Calculated properties

1. CuZn2GaS4 in P2221, no spin: r2SCAN+rVV10 theoretical density 4.32 g/cm^3, crystal binding energy relative to isolated atoms 3.70 eV atom⁻¹
2. Ruddlesden-Popper Sr3Mo2O7 in I4/mmm: r2SCAN+rVV10 theoretical density 5.84 g/cm^3, ΔE vs. competing phases 1 meV per atom, crystal binding energy relative to isolated atoms 5.91 eV atom⁻¹, density of states at the Fermi energy 0.35 per eV per atom
3. rhombohedral C4 Nb3 Zr1 in R-3m: r²SCAN theoretical density 7.44 g/cm^3, ΔE vs. competing phases 9 meV per atom, crystal binding energy relative to isolated atoms 7.67 eV atom⁻¹, density of states at the Fermi energy 0.34 per eV per atom
4. BaLa5Ir3 in C2/m: r²SCAN theoretical density 7.32 g/cm^3, ΔE vs. competing phases 12 meV per atom, crystal binding energy relative to isolated atoms 5.42 eV atom⁻¹, density of states at the Fermi energy 0.67 per eV per atom
5. monoclinic Cu2 O6 Se1 in C2/m: r2SCAN+rVV10 theoretical density 4.55 g/cm^3, ΔE vs. competing phases 92 meV per atom, crystal binding energy relative to isolated atoms 3.71 eV atom⁻¹
6. trigonal Ge3 Ni1 in P-3m1, spin polarization neglected: r²SCAN theoretical density 6.59 g/cm^3, crystal binding energy relative to isolated atoms 4.15 eV atom⁻¹, density of states at the Fermi energy 0.248 per eV per atom
7. NaRh2NbO6 in P1: r²SCAN theoretical density 6.20 g/cm^3, ΔE vs. competing phases 47 meV per atom, crystal binding energy relative to isolated atoms 5.31 eV atom⁻¹, density of states at the Fermi energy 0.05 per eV per atom
8. monoclinic As4 Ba1 Ga2 La2 in P2₁/c: r²SCAN theoretical density 5.66 g/cm^3, crystal binding energy relative to isolated atoms 4.24 eV atom⁻¹
9. monoclinic B1 Cr1 F6 in P2₁/m: r2SCAN+U theoretical density 2.72 g/cm^3, ΔE vs. competing phases 54 meV per atom
10. triclinic Cu3 O4 Zn1 in P-1: r²SCAN theoretical density 5.99 g/cm^3, ΔE vs. competing phases 41 meV per atom, crystal binding energy relative to isolated atoms 4.01 eV atom⁻¹
11. Au2SnO4 in C2: r2SCAN+rVV10 theoretical density 10.44 g/cm^3, ΔE vs. competing phases 53 meV per atom, crystal binding energy relative to isolated atoms 4.08 eV atom⁻¹
12. triclinic Ge1 La1 O6 P1 in P-1: r2SCAN+rVV10 theoretical density 5.12 g/cm^3, ΔE vs. competing phases 87 meV per atom, crystal binding energy relative to isolated atoms 6.00 eV atom⁻¹
13. monoclinic Fe1 Ge2 Mn1 in P2₁: r²SCAN theoretical density 7.81 g/cm^3, ΔE vs. competing phases 135 meV per atom, crystal binding energy relative to isolated atoms 3.90 eV atom⁻¹, density of states at the Fermi energy 0.46 per eV per atom
14. NiIr2O5 in C2/m: r2SCAN+U theoretical density 9.40 g/cm^3, ΔE vs. competing phases 393 meV per atom
15. LaAlO3 in P-1: r²SCAN theoretical density 4.67 g/cm^3, ΔE vs. competing phases 99 meV per atom, crystal binding energy relative to isolated atoms 6.73 eV atom⁻¹; vs lab value: LaAlO3 (rhombohedral perovskite, R-3c): density 6.51 g/cm³
16. monoclinic B1 F6 P1 in P2₁/c: r2SCAN+rVV10 theoretical density 2.32 g/cm^3, ΔE vs. competing phases 25 meV per atom, crystal binding energy relative to isolated atoms 4.65 eV atom⁻¹
17. ZnPtCrO3 in R-3m: r2SCAN+U theoretical density 8.71 g/cm^3, ΔE vs. competing phases 100 meV per atom, density of states at the Fermi energy 0.06 per eV per atom
18. hexagonal Cr1 Fe1 P1 in P-62m: r²SCAN theoretical density 6.66 g/cm^3, ΔE vs. competing phases 53 meV per atom, crystal binding energy relative to isolated atoms 4.30 eV atom⁻¹, density of states at the Fermi energy 0.36 per eV per atom
19. rhombohedral Cu1 Si3 in R-3m: r²SCAN theoretical density 3.40 g/cm^3, ΔE vs. competing phases 66 meV per atom, crystal binding energy relative to isolated atoms 4.43 eV atom⁻¹, density of states at the Fermi energy 0.19 per eV per atom
20. MnFe5 in P63mc: r²SCAN theoretical density 7.43 g/cm^3, ΔE vs. competing phases 156 meV per atom, crystal binding energy relative to isolated atoms 4.27 eV atom⁻¹, density of states at the Fermi energy 0.81 per eV per atom
21. hexagonal Co3 Ge2 P1 Zr3 in P-62m: r²SCAN theoretical density 7.62 g/cm^3, ΔE vs. competing phases 59 meV per atom, crystal binding energy relative to isolated atoms 5.49 eV atom⁻¹, density of states at the Fermi energy 0.44 per eV per atom
22. orthorhombic Au2 Ge1 Ta2 in Cmcm: r²SCAN theoretical density 15.96 g/cm^3, ΔE vs. competing phases 245 meV per atom, crystal binding energy relative to isolated atoms 5.33 eV atom⁻¹, density of states at the Fermi energy 0.54 per eV per atom
23. α-quartz germanium oxide in P3₁21: r2SCAN+rVV10 theoretical density 4.39 g/cm^3, crystal binding energy relative to isolated atoms 5.05 eV atom⁻¹; vs lab value: density 4.228 g/cm³ (hexagonal, α-quartz type), cohesive energy 4.9094 eV per atom (hexagonal, 0 K)
24. monoclinic Cu1 Ge3 Mg1 N5 in Cc: r²SCAN theoretical density 5.50 g/cm^3, ΔE vs. competing phases 73 meV per atom, crystal binding energy relative to isolated atoms 4.42 eV atom⁻¹